[HSE06] orthorhombic Be3MgO4 (Cmc21, No. 36): heat of formation = -2.8 eV atom⁻¹